TiLu3H8 (Pm-3m, cubic); PBEsol (remark: doubtful); mixing energy relative to LuH2 and TiH2 in the Fm-3m structure 16.95 meV per atom